Calculations on monoclinic Rb<sub>2</sub>ZrCl<sub>2</sub>F<sub>4</sub> [C2/m, No. 12] with r²SCAN yield an energy above hull of 40 meV/atom, a cohesive energy of 4.68 eV/atom and a density of 3.35 g/cm³. With r²SCAN, we obtain for L12 ScPt<sub>3</sub> a plasma frequency of 4.93 eV, a rms Fermi velocity of 4.44 ×10⁵ m/s and a resistivity times mean free path of 10.2 ×10⁻¹⁶ Ω m². With r²SCAN, we obtain for cubic ScHfCoCu [F-43m, No. 216] a states at the Fermi level per eV per atom of its element (Sc 3d) of 0.52, a states at the Fermi level per eV per atom of its element (Hf 5d) of 0.71, a states at the Fermi level per eV per atom of its element (Co 3d) of 0.23 and a states at the Fermi level per eV per atom of its element (Cu 3d) of 0.14. Calculations on orthorhombic AgMnZrS<sub>4</sub> [Imma, No. 74] with r²SCAN yield a mean electron mass of 1.00 m_e.